First-principles data

crystal, case, functional, remark, result
"hydroxylated monoclinic HfO2(-111) surface (2.3 terminal OH/nm², 2.3 bridging OH/nm²)", "surface Hf atom (bonded to 6 O, and to N of the adsorbate; 1.8 Å below the adsorbate-free surface's top heavy atom; one of 2 alike) beside the adsorbed product of the step O-Hf(NEtMe)3* + O3 → O-Hf(NEtMe)2(NMeCHMe-OOOH)* (earlier: Hf(NEtMe)4 binds at O-H and loses NEtMe as HNEtMe), adsorbate coverage of 0.76 per nm²", PBEsol ΔSCF on r²SCAN+rVV10 geometries, "its lab check passed, but had no case like this; the product may have lower forms; less sure for a transition metal in a compound", Hf 4f7/2 chemical shift referenced to the substrate's own Hf 4f7/2 line 0.01 eV
bare α-Al2O3(0001), "Hf atom (in Cl3Hf; bonded to 3 Cl, and to 3 O of the surface) of the adsorbed product of the step HfCl4 → HfCl3* + Cl*, coverage 0.73 per nm²", r²SCAN ΔSCF on r²SCAN+rVV10 geometries, not checked against measurements; the product may have lower forms; less sure for a transition metal in a compound, "Hf 4f7/2 XPS peak shift in binding energy, referenced to Hf with 4 bonded Cl neighbours in HfCl4 vapour -1.85 eV; Hf 4f7/2 initial-state shift vs. Hf bound to 4 Cl in HfCl4(g) -0.82 eV; final-state term of ΔBE(Hf 4f7/2) vs. gas-phase HfCl4 (reference Hf bonded to 4 Cl) -1.03 eV"
(101) surface of α-cristobalite SiO2 with a single-silanol density of 4.9 nm⁻², "Hf atom (in C6H18HfN3; bonded to 3 N, and to 2 O of the surface) of the adsorbed product of the step O-Hf(NEtMe)3* + NH3 → O-Hf(NH2)(NEtMe)2* + HNEtMe (earlier: Hf(NEtMe)4 binds at O-H and loses NEtMe as HNEtMe), adsorbate coverage of 0.61 per nm²", HSE06 ΔSCF on r²SCAN+rVV10 geometries, not checked against measurements; the product may have lower forms; less sure for a transition metal in a compound, Hf 4f7/2 core-level shift (CLS) referenced to Hf coordinated by 4 N in the free Hf(NEtMe)4 molecule 0.92 eV
bare W(110), "Hf atom (bonded to 4 Cl, and to 4 W of the surface) of intact adsorbed HfCl4, coverage 0.88 per nm²", r²SCAN ΔSCF on r²SCAN+rVV10 geometries, not checked against measurements; less sure for a transition metal in a compound, "ΔBE(Hf 4f7/2) vs. Hf bonded to 4 Cl in gas-phase HfCl4, after adding the work function Φ of the adsorbate-free surface -4.18 eV; initial-state component of the Hf 4f7/2 XPS chemical shift with respect to Hf coordinated by 4 Cl in gaseous HfCl4, after addition of the adsorbate-free substrate's work function -1.09 eV; core-hole screening part of ΔEB(Hf 4f7/2) relative to Hf coordinated by 4 Cl in HfCl4(g), with the adsorbate-free work function Φ added -3.09 eV"
Si(100)-(2×1) slab with one OH at the same end of every dimer in a row and one H at the opposite end, "Hf atom (bonded to 4 O, and to O of the surface) of intact adsorbed Hf(OMe)4, adsorbate coverage of 0.85 per nm²", HSE06 ΔSCF on r²SCAN+rVV10 geometries, not checked against measurements; less sure for a transition metal in a compound, core-level Hf 4f7/2 binding-energy shift (relative to Hf bonded to 4 O in gaseous Hf(OMe)4) -0.56 eV